Calculated properties

| Compound | System | Method | Remark | Result |
|---|---|---|---|---|
| surface step HCOOH* + Cl* → HCOO* + HCl* on an Mo(110) slab carrying 5.3 preadsorbed Cl atoms per nm² | 1.12 nm² of surface per periodic cell | r²SCAN+rVV10//rev-vdW-DF2 | not checked against measurements; the layer rearranges into a higher form than its reference, and a lower one may exist; an adsorbed state may be short-lived | reaction energy (each species adsorbed separately) 0.68 eV |
| the reaction RuO3* → RuO2* + O* on Ru(0001) precovered with 5.9 N per nm² | 1.02 nm² cell | RPBE//rev-vdW-DF2 | this method puts whole depositions too far uphill | reaction energy (each species adsorbed separately) -0.40 eV |
| bare W(110) | reaction Ru(EtCp)2 → Ru(EtCp)* + EtCp* (Ru(EtCp)2 = bis(ethylcyclopentadienyl)ruthenium) at a full inhibitor layer of pyridine (bound by pyridine → C5H4N* + ½ H2; 4.7 per nm²), less one molecule per cell,, 1.48 nm² cell | rev-vdW-DF2//r²SCAN+rVV10 | not checked against measurements; a product has no bond to the surface, and might desorb; the inhibitors move aside, over an unknown barrier | reaction energy (from the separated reactants to the adsorbed products) -0.18 eV |
| reaction IrCp(CO)2* → Ir(CO)2* + (Cp)* on Ir(111) | - | optB88-vdW//rev-vdW-DF2 | this method puts whole depositions too far uphill | reaction energy (each species adsorbed separately) -0.23 eV |
| a-SiO2 with a surface OH coverage of 4.1 per nm² | reaction O-H* + IiPr → O* and (IiPr·H)* (IiPr = 1,3-diisopropylimidazol-2-ylidene), cell footprint 1.45 nm² | HSE06-D3(BJ)//r²SCAN+rVV10 | not checked against measurements; one patch of a glass that a learned potential made; the reference surface relaxed to a lower form; the slab has a lower form | reaction energy (from the separated reactants to the adsorbed products) -2.48 eV |
| Si0.5Ge0.5(100), with OH on each dimer's Si and H on its Ge, on alternate sides of the row | reaction O-H* + Hf(NMe2)4 → O-Hf(NMe2)3* + HNMe2 (first ligand exchange), cell cross-section 1.22 nm² parallel to the surface | RPBE//r²SCAN+rVV10 | not checked against measurements; one random arrangement of the alloy | reaction energy (from the separated reactants to the separated products) -0.77 eV; reaction energy (from the separated reactants to the adsorbed products, before desorption) -0.56 eV; desorption energy of the gaseous product -0.21 eV |